{"formula": "VMn", "sg": "Pm-3m", "case": "+5.4% shear strain between [001] and [110]", "xc": "TPSS", "remark": "doubtful", "average DOS within approximately ±0.2 eV of the Fermi level [states/eV per atom]": 0.322}